DFT results

compound	system	functional	remark	average initial-state O 1s BE shift vs. the same atoms in the defect-free cell [eV]
melt-quenched amorphous InGaZnO4 (quench rate 270 K/ps)	11 non-hydroxyl O atoms (those within 4 Å of the defect) at interstitial H (charge -1; as a hydroxyl; nearest metals Zn at 2.1 Å, Ga at 2.3 Å, Ga at 2.5 Å, In at 2.9 Å and In at 3.2 Å)	r2SCAN	not checked against measurements; a learned potential made the glass; metals trap two of the electrons, and in HSE06 such forms are almost never as stable as charge +1; includes a lasting rearrangement of the glass; without the cell's charged background, about 0.2 eV higher per unit of positive charge	-0.31